{"formula": "bare Ru(0001)", "case": "reaction MoCl5 → MoCl4* + Cl* (dissociative adsorption), 1.01 nm² cell", "xc": "transition-state theory on r2SCAN+rVV10", "remark": "this method missed its lab check on barriers", "log₁₀ of the first-order rate constant for reaction from the adsorbed state, in s⁻¹, at 100 °C": 11.0, "log₁₀ of the first-order rate constant for reaction from the adsorbed state, in s⁻¹, at 200 °C": 11.4, "log₁₀ of the first-order rate constant for reaction from the adsorbed state, in s⁻¹, at 300 °C": 11.7, "log₁₀ of the first-order rate constant for reaction from the adsorbed state, in s⁻¹, at 400 °C": 11.9}
{"formula": "hydroxylated m-HfO2(-111), OH_t = 2.3 nm⁻² and OH_br = 2.3 nm⁻² (t = terminal, br = bridging)", "case": "reaction O-H* + O-Hf(NEtMe)3* → (O)2Hf(NEtMe)2* + HNEtMe (later ligand exchange; following O-H* + Hf(NEtMe)4 → O-Hf(NEtMe)3* + HNEtMe; the grafted Hf is bonded to two O of the surface), 1.31 nm² surface cell", "xc": "transition-state theory on rev-vdW-DF2//r2SCAN+rVV10", "remark": "r2SCAN+rVV10 missed its lab check on barriers; a higher saddle may lie on the way; the products lie above the transition state", "lg(k/s⁻¹) at 100 °C": 1.0, "lg(k/s⁻¹) at 200 °C": 3.6, "lg(k/s⁻¹) at 300 °C": 5.3, "lg(k/s⁻¹) at 400 °C": 6.6}
{"formula": "low-cristobalite SiO2(101) with 4.9 single silanol groups per square nanometre", "case": "reaction O-H* + Ni(acac)2 → O-Ni(acac)* + Hacac (first ligand exchange), 1.63 nm² surface cell", "xc": "transition-state theory on rev-vdW-DF2//r2SCAN+rVV10", "remark": "r2SCAN+rVV10 missed its lab check on barriers; a spin crossing wasn't calculated; its electronic state is in doubt; the products lie above the transition state", "log₁₀ of the first-order rate constant for reaction from the adsorbed state, in s⁻¹, at 100 °C": -2.4, "log₁₀ of the first-order rate constant for reaction from the adsorbed state, in s⁻¹, at 200 °C": 0.8, "log₁₀ of the first-order rate constant for reaction from the adsorbed state, in s⁻¹, at 300 °C": 2.9, "log₁₀ of the first-order rate constant for reaction from the adsorbed state, in s⁻¹, at 400 °C": 4.4}
{"formula": "Nb(110) with 3.3×10¹⁴ cm⁻² Br adsorbed on the terrace", "case": "etch step *NbBr2 + *Br → NbBr3(g) (the Nb is an adatom, and takes Br from the terrace), 1.23 nm² surface cell", "xc": "transition-state theory on r2SCAN+rVV10", "remark": "not checked against measurements; the products lie above the transition state", "log10[k(25 °C)/s⁻¹] for crossing the barrier": 4.2, "log10[k(250 °C)/s⁻¹] for crossing the barrier": 8.0, "log10[k(600 °C)/s⁻¹] for crossing the barrier": 10.0}
{"formula": "Ge(111) with a monolayer of H (one on each outermost Ge atom)", "case": "etch step (*Ge)3GeH + HF(g) + H2O(g) → (*Ge)3GeF + H2(g) + H2O(g) (HF replacing H, with H2O as the proton's relay), 1.25 nm² surface cell", "xc": "transition-state theory on rev-vdW-DF2//r2SCAN+rVV10", "remark": "r2SCAN+rVV10 missed its lab check on barriers", "base-10 logarithm of the first-order rate constant in s⁻¹ for reaction of the adsorbed reactant at 25 °C": -8.2, "base-10 logarithm of the first-order rate constant in s⁻¹ for reaction of the adsorbed reactant at 250 °C": -0.2, "base-10 logarithm of the first-order rate constant in s⁻¹ for reaction of the adsorbed reactant at 600 °C": 4.0}
{"formula": "H-covered Si(001)-2×1, strained by −3.0% in its plane", "case": "reaction Sn (second layer) + Si (top layer) → Sn (top layer) + Si (second layer) (direct exchange between the top two layers; the two bonded atoms swap places directly, with no adatom or vacancy to help), 2.22 nm² surface cell", "xc": "transition-state theory on RPBE//r2SCAN+rVV10", "remark": "not checked against measurements", "lg(k/s⁻¹) at 400 °C": -1.9, "lg(k/s⁻¹) at 600 °C": 1.7, "lg(k/s⁻¹) at 800 °C": 4.0, "lg(k/s⁻¹) at 1000 °C": 5.6}
{"formula": "otherwise clean Si(001)-2×1 with one C atom in the nearest like top site not bonded to the site", "case": "reaction BH2* → BH* + H* (decomposition of an adsorbed fragment; the group's H moves to a surface Si atom that is three or more bonds from its site, and its B atom bonds to a surface Si atom that is bonded to its site) at the two atoms of one dimer (Si-BH2 and Si-H), 2.36 nm² surface cell", "xc": "transition-state theory on rev-vdW-DF2//r2SCAN+rVV10", "remark": "r2SCAN+rVV10 missed its lab check on barriers; the reference surface relaxed to a lower form; the surface rearranged as it relaxed", "lg(k/s⁻¹) at 400 °C": 5.1, "lg(k/s⁻¹) at 600 °C": 7.0, "lg(k/s⁻¹) at 800 °C": 8.1, "lg(k/s⁻¹) at 1000 °C": 8.9}
{"formula": "Si(001)-(2×1):Cl with rebonded SB steps", "case": "reaction GeH2(g) + Cl* → GeH2Cl* (insertion in a surface bond) at a surface Si atom that is rebonded to a step, 4.73 nm² surface cell", "xc": "transition-state theory on rev-vdW-DF2//r2SCAN+rVV10", "remark": "not checked against measurements", "log₁₀ of the first-order rate constant for reaction from the adsorbed state, in s⁻¹, at 800 °C": 8.0, "log₁₀ of the first-order rate constant for reaction from the adsorbed state, in s⁻¹, at 1000 °C": 8.8}